DFT results

We ran r2SCAN on intermetallic Co2MnGa (No. 123) (initial space group P4/mmm, form 1) and found that its bulk modulus B_0 is 160 GPa.
When Zr4AlIn (Cm) is calculated with LDA, the calculated energy band gap is 0.00 eV.